Calculated properties

When BaMg2AgAu (I4mm) is calculated with SOGGA, the formation enthalpy is -0.4 eV atom⁻¹.